tantalum disilicide (P6₂22, hexagonal), isolated [0001] wire in vacuum, 0.65 nm in diameter,, longitudinal transport at 300 K, one 15-atom Ta₅Si₁₀ unit per period by PBEsol + non-self-consistent spin-orbit coupling on rescaled r²SCAN geometries (remark: not checked against measurements; partly reconstructed from the ideal cut) => conductance in the ballistic limit 2.02 G₀, Sharvin conductance per unit area 0.475 ×10¹⁵ S/m², (G_bal/A)/(G_bal/A)_bulk 1.41, conductivity relative to bulk at the same constant relaxation time 0.936
polar orthorhombic (Pca2_1) Hf₀.₅Zr₀.₅O₂, Al on 6.25% of cation sites, Ti on 3.12% of cation sites, compensating O vacancies on 1.56% of O sites, stress-free, Zr₁₅Hf₁₄Al₂TiO₆₃ SQS supercell, one configuration by r²SCAN+rVV10 => volumetric mass density 7.792 g/cm^3, effective polar phonon frequency 285 1/cm
monoclinic HfO2 (P21/c), In on Hf's site next to Nb on Hf's site, charge -1, spin 1/2, about C1 symmetry, nucleus: Nb with 7 O at 1.94 to 2.27 Å, part of the defect and with the most spin by HSE06 (remark: transition-metal guests' couplings missed their lab check; much of the isotropic part may be the PAW potential's error; the PAW potential put a test molecule's isotropic part far off; the orbital term is left out, and may be large) => ⁹³Nb isotropic hyperfine coupling constant -253 MHz
elemental silver (Fm3̄m, cubic), Au solute substituting for Ag at the edge dislocation with Burgers vector 1/2⟨110⟩, b = 1/2⟨110⟩, line direction ⟨112⟩, slip plane (111), defect spacing of 9.9 Å along the line by RPBE on PBEsol geometries (remark: the same calculation in r2SCAN missed its lab check; only the best place tried, as it's hardly bound or is repelled) => Eb to the dislocation, positive if attractive 0.02 eV
clean Si0.5Ge0.5(001)-2×1, band of the rock of SiH3 bonded to Si (2 modes per cell) at the reacting site after the step Si2H6(g) → Si2H5* + H* (at the two atoms of one dimer (bare Si and bare Si)), 2.5 nm² cell by rev-vdW-DF2 (remark: the product may have lower forms) => intensity-weighted centroid of the harmonic frequencies 494 1/cm
Zn₄SeS₃ (P4̄3m, cubic), platinum incorporated on the zinc sublattice, chemically ordered alloy, elemental reservoirs (Δμi = 0 for all species) by HSE06 (remark: a hybrid suits this metal reservoir poorly; not checked against measurements) => midgap formation energy 2.96 eV, stable charge state q at midgap EF 0.00 e, E_form at the VBM (q = +1) 2.28 eV, E_form at the VBM (q = 0) 2.96 eV, E_form at the VBM (q = -1) 4.71 eV, E_form at the VBM (q = -2) 7.42 eV
aluminium nitride, complex of zinc incorporated on the aluminum sublattice and lithium incorporated on the aluminum sublattice, charge -1, spin 1, about Cs symmetry, nucleus: N with 3 Al at 1.85 to 1.86 Å and 1 Zn at 2.04 Å, 5.19 Å from the atom with the most spin by HSE06 => a_iso(¹⁴N) 3.69 MHz, dipolar hyperfine coupling T of ¹⁴N (A∥ = A_iso + 2T) 2.22 MHz, CQ(¹⁴N) 1.00 MHz, EFG asymmetry parameter η 0.01, Voronoi spin population of the atom 0.082 electrons, site-projected net spin of s character (PAW sphere) 0.004 electrons
α-aluminium oxide (R3̄c, rhombohedral), complex of hydrogen at an interstitial site and zirconium incorporated on the aluminum sublattice, charge +1, spin 1/2, about C1 symmetry, nucleus: Al with 6 O at 1.83 to 2.04 Å, 3.36 Å from the atom with the most spin by PBEsol on HSE06 geometries (remark: this charge is never the stable one; the isotropic part lacks core polarization) => isotropic ²⁷Al HFCC 11.4 MHz, axial part b of the aluminum-27 hyperfine interaction (A∥ = A_iso + 2b) 1.49 MHz
metallic rhodium (Fm3̄m, cubic), decohesion at a (111) layer of ruthenium atoms substituting for rhodium, 4.0 Ru atoms/nm² (1 per 4 primitive surface cells), charge-neutral supercell, cleaved between atomic layers 2.19 Å apart by RPBE on rescaled r²SCAN geometries (remark: the same calculation in r2SCAN missed its lab check; may be of another magnetic state) => change in relaxed cleavage energy per ruthenium atom (energy of segregation from the crystal to the cleaved surface, negative means embrittlement) 0.27 eV, relative shift of the relaxed separation work from the pure-crystal value 4.6 %
monoclinic zirconium oxide, complex of yttrium incorporated on the zirconium sublattice and tantalum incorporated on the zirconium sublattice, charge -1, spin 1/2, about C1 symmetry, nucleus: Zr with 7 O at 2.05 to 2.28 Å, 3.43 Å from the atom with the most spin by r²SCAN on HSE06 geometries (remark: not checked against measurements) => quadrupolar coupling constant of ⁹¹Zr -23.0 MHz
a-La₂O₃/a-SiO₂ interface with a nearby oxygen vacancy, d = 1.8 Å from interface 1 into a-La₂O₃, local coordination 4 × La by HSE06 (remark: one site in one model; the defect moves or rebonds away from this site) => M_tot (spin) for charge state +2 0.00 μB, minimum lanthanum–lanthanum separation across the vacancy in the +2 charge state 3.70 Å
amorphous 1:4:1 indium-gallium-zinc oxide, H atom (of a hydroxyl; nearest O at 0.997 and 1.74 Å; its O has Ga at 1.97 Å (which has 5 O), In at 2.15 Å (6 O), Zn at 2.21 Å (5 O)) at interstitial H (charge +1; as a hydroxyl; nearest metals Zn at 2.5 Å, Ga at 2.6 Å, In at 2.6 Å, Ga at 2.8 Å and Ga at 2.8 Å) by r²SCAN (remark: such values missed their lab check, which had only other elements; a learned potential made the glass; includes a lasting rearrangement of the glass) => quadrupolar coupling C_Q(²H) 0.202 MHz, EFG asymmetry parameter η 0.06
monoclinic HfO₂ of space group P21/c doped with V at a 12.5% cation-site fraction and N at a 6.25% anion-site fraction, stress-free, Hf₂₈V₄O₆₀N₄ SQS supercell, one configuration by PBEsol => average clamped static dielectric constant 20.7, smallest principal static relative permittivity, strain-clamped 16.7, second-largest principal static permittivity at constant strain 22.1, largest eigenvalue of the static dielectric tensor at fixed strain 23.2
As vacancy decorated with 2 H near the interface of Al₂O₃ on an Ga-terminated GaAs(001) substrate, 1.7 Å from interface 1 into the GaAs, whose upper (001) face is cation-terminated and abuts Al₂O₃ by HSE06 (remark: one site in one model; this method missed its lab check) => isotropic 69Ga hyperfine parameter at the most spin-polarized atom in charge state 0 573.0 MHz
molybdenum (Im3̄m, cubic), interstitial-interstitial H–O complex, supercell of 108 sites, d(H–O) = 2.54 Å, no host neighbors in common, CN(H–Mo) = 4, CN(O–Mo) = 4 by PBEsol on rescaled r²SCAN geometries (remark: not checked against measurements) => E_bind (> 0 attractive, < 0 repulsive) 0.133 eV
reaction Ni(Me-amd)2(g) + Si2H6(g) → NiSi2(s) + 2 HMe-amd(g) + 2 H2(g), HMe-amd: N,N'-dimethylacetamidine, Me-amd: N,N'-dimethylacetamidinate by CCSD(T) with measured sublimation enthalpies and rev-vdW-DF2's formation energy of the solid => reaction enthalpy ΔH at T = 298 K -2.63 eV